| Compound | Symmetry | Case | Functional | Calculated energy band gap [eV] |
|---|---|---|---|---|
| tetragonal PbTiO₃ | - | - | DFT (PBEsol) | 1.6 |
| Ba2 Ca1 Nb3 O9 | Cmmm, orthorhombic | -1% axial strain in the [100] direction | DFT (PBEsol) | 0.0 |
| S3 W1 | P6/mmm, hexagonal | - | DFT (PBEsol) | 0.0 |
| Au1 Ni2 O4 Sb1 | P2/m, monoclinic | - | r2SCAN meta-GGA | 0.0 |
| Ga7PAs6 | R3 | on the lattice of In7PAs6 | r2SCAN meta-GGA | 0.0 |
| O2 Pb1 Se1 Zr1 | P4mm, tetragonal | +2% biaxial strain in (100), no Poisson relaxation | PBE0@PBE | 3.7 |
| quartz-type BPO₄ | P3₁21, trigonal | - | optB88-vdW | 7.2 |
| Al3 As2 Sb1 | Imm2, orthorhombic | - | rSCAN | 1.4 |